DFT results

Q: What does r2SCAN+rVV10 on rescaled rev-vdW-DF2 geometries give for subsurface interstitial B under the Al(111) surface (2.0 B atoms/nm², most stable site 2.15 to 4.3 Å deep) (remark: the same calculation in rev-vdW-DF2 missed its lab check on pure metals; reference state: a whole plane shifted sideways, so it may depend on the slab's size)?
A: The energy relative to adsorbed B is -0.35 eV.

Q: What does r2SCAN give for a Ga atom (bonded to 4 O at 1.81 to 1.88 Å) (the lower in coupling of 2 such) in amorphous In-Ga-Zn-O (In:Ga:Zn = 3:1:2) (non-defective cell, melt-quench realization 4) (remark: such values missed their lab check; a learned potential made the glass)?
A: The ⁷¹Ga quadrupolar coupling constant C_Q is 13.3 MHz and the η_Q is 0.89.